Simulation summary

Calculations on a full inhibitor layer of 1,2-ethanedithiol (bound by ethanedithiol → C2H5S2* + ½ H2) on clean Cu(111) (1.48 nm² periodic slab, molecular surface concentration 6.1 nm⁻²) with r2SCAN+rVV10 yield a mean d(S-Cu) of the bonds to the surface of 2.31 angstrom, a mean Bader charge summed over the atoms of a molecule's largest adsorbed fragment of -0.41 e and a Δμ per cell vs. the uninhibited surface (positive for positive end outward) of 0.31 e Å.